Simulation summary

According to HSE06, a regular Si-Si bond with added NH near the interface of SiO2 on relaxed Si0.25Ge0.75(001) (distance from interface 2 into the Si0.25Ge0.75: 0.7 Å) (remark: one site in one model; its rebonding leaves an atom further out short of a bond) has a net spin moment (charge state -1) of 1 μB and a largest Hirshfeld spin of one atom, on Si (charge state -1) of 0.51 μB.

According to PBEsol ΔSCF on r2SCAN+rVV10 geometries, a surface Zr atom (bonded to 6 O, and to O of the adsorbate; 1.6 Å below the adsorbate-free surface's top heavy atom) beside intact adsorbed W(CO)6 on ZrO2(-111) (monoclinic, hydroxylated, bridging OH at 4.5 nm⁻²) (at a coverage of 0.75/nm²) (remark: its lab check passed, but had no case like this; its calibration, in a metal, may not carry over; less sure for a transition metal in a compound) has a core-level Zr 3d5/2 binding energy (from the vacuum level of the adsorbate-free surface, calibrated to one measured line) of 185.61 eV.

According to HSE06, the Nb–vacancy complex (Nb_Sn–V_Sn) in cassiterite (stannic oxide) (charge -2, spin 1/2, about C1 symmetry, nucleus: O with 3 Sn at 2.07 to 2.08 Å, 2.62 Å from the atom with the most spin) has an isotropic ¹⁷O hyperfine coupling a of -13.1 MHz, an axial ¹⁷O hyperfine coupling b (A∥ = a + 2b) of -12.0 MHz, a quadrupole coupling eQVzz/h of ¹⁷O of 5.81 MHz, a field-gradient asymmetry η of 0.09, a net spin on the atom (in its Voronoi cell) of 0.064 electrons and a net s spin on the atom (in its PAW sphere) of 0.002 electrons.

According to G0W0@ωB97X-D3(BJ)//ωB97X-D3(BJ), gaseous TaO(OH)2 (name: dihydroxooxotantalum) (remark: not checked against measurements) has a binding energy of occupied level 7 (counted from the highest, with levels of like energy grouped) of 13.9 eV, a binding energy of occupied level 8 (counted from the highest, with levels of like energy grouped) of 17.7 eV, a binding energy of occupied level 9 (counted from the highest, with levels of like energy grouped) of 27.1 eV and a binding energy of occupied level 10 (counted from the highest, with levels of like energy grouped) of 31.0 eV.